First-principles data

MACE-MPA-0 (machine-learned potential) predicts that HfNbRuCu [Pmmm] has a ΔE$_{f}$ of -0.21 eV per atom.
DFT-PBEsol predicts that Ca2AuCu3 [Cm] has a ΔE$_{f}$ of -0.27 eV per atom.
WC predicts that ScZr4TiSi4 [P4/m] (remark: doubtful: it includes the strain energy of another functional's geometry) has a ΔE$_{f}$ of -0.89 eV per atom.
AM05 gives NiRhAl$_{2}$ [P4/mmm] a ΔE$_{f}$ of -0.84 eV per atom.
hybrid DFT (HSE06) predicts that TiGeO$_{4}$ [Cmmm] (remark: doubtful: it includes the strain energy of another functional's geometry) has a ΔE$_{f}$ of -2.48 eV per atom.
DFT-PBEsol gives GaPO2Se2 [P1] a ΔE$_{f}$ of -1.12 eV per atom.
DFT-PBEsol predicts that In$_{6}$N$_{2}$PAs$_{3}$ [P3m1] has a ΔE$_{f}$ of 0.05 eV per atom.
DFT (r2SCAN) predicts that AgInGeTe$_{2}$S$_{2}$ [C2] has a ΔE$_{f}$ of -0.36 eV per atom.